Simulation summary

At the DFT-r2SCAN level, Ga2GeO5 in C2/m shows a volume of 10 Å³ per atom.